DFT results

InLi (Pm-3m, #221) / DFT (LDA) / bulk modulus B_0 41 GPa; vs lab value: bulk modulus 46 GPa (β-brass type, high-pressure phase, zero-pressure value from compression data)
B2 MnNi (Pm-3m, #221), pressure: 1.5 GPa / DFT-r2SCAN / magnetization M 2.37 μB per atom
Ge2SSe (Pmn21), +2.4% biaxial strain in the (010) plane, other dimensions held / TASK (remark: doubtful) / conduction-band effective mass 0.34 mₑ
Li4InVO6 (Cm), +1% biaxial strain in the (001) plane / DFT-PBEsol / cell parameter a 5.649 Å / b-axis length 10.03 Å / c-axis length 4.904 Å / theoretical density 3.459 g/cm^3 / nearest-neighbor distance averaged over all atoms 1.812 Å / shortest O nearest-neighbour distance 1.699 Å
Cu5Mo (Cm, #8) / PET-OMat-S (machine-learned potential) / bulk modulus B_0 152 GPa
Co2Ir (C2/c, #15), -2.25% (001) biaxial strain / DFT-PBE / V/N 11.8 A^3/atom
GeRu4Si3 (R3, #146) / SevenNet-0 (machine-learned potential) / ΔE_f -0.59 eV per atom
CuOSY (Pmm2, #25) / DFT-r2SCAN / V/N 17.1 A^3/atom